Compound  Space group  System  Theory  Remark  Result
pyrite-type NiS$_2$  -  S-site P (P$_{\mathrm{S}}$), site fraction 1/16  LDA  -  electronic density of states near the Fermi level (within about 0.4 eV) 0.682 states/eV per atom
rhombohedral In$_2$SeS  R3m  -  PET-MAD-S 1.6+D3(BJ) (machine-learned potential)  -  formation energy -0.71 eV per atom
triclinic Si$_3$C  P-1  C-site As (As$_{\mathrm{C}}$), site fraction 1/8  GFN1-xTB (tight binding)  -  electronic density of states near the Fermi level (within about 0.4 eV) 0.181 states/eV per atom
In2S3  R-3c  Ge substituting for In, 1 in 12  LDA  -  cell parameter a 6.505 Å; unit cell dimension c 17.46 Å; avg. dopant–NN distance (6 neighbors) 2.528 Å; change in cell volume per atom -0.640 %
hexagonal NbSiC$_2$  P6$_3$mc  (10-10)-oriented surface, 8.3 Å thin film  r2SCAN+rVV10  doubtful: it includes the strain energy of another functional's geometry  E$_{surf}$ 1.84 J/m2
orthorhombic CsBC$_7$  Amm2  neutral B vacancy defect (Vac$_{\mathrm{B}}$), 36-atom cell, μ$_i$ = μ$_i$(pure element)  PBE+D3(BJ)  doubtful: it includes the strain energy of another functional's geometry  defect formation enthalpy ΔH$_f$ 6.73 eV
MoSTe  R3m  sheet, 1 layer  r2SCAN+rVV10  -  cleaving energy 0.44 J/m2
cubic CaAu$_2$Cd  Fm-3m  Au-site Li (Li$_{\mathrm{Au}}$), site fraction 1/16  PBEsol  -  substitution energy E$_{sub}$ 0.27 eV
Sn2NBr  -  sheet  HSEsol  -  electron affinity (EA) 4.75 eV
wurtzite CuCl  -  (11-20)-oriented surface, 7.4 Å thin film  LDA  -  E$_{surf}$ 0.18 J/m2
monoclinic W$_2$MoSi$_6$  C2/m  -  PBE  -  smallest interatomic separation 2.600 Å
HfTiGeSi3  C2  (100) surface, 6.5 Å film  PBE  -  electronic density of states near the Fermi level (within about 0.2 eV) 0.578 states/eV per atom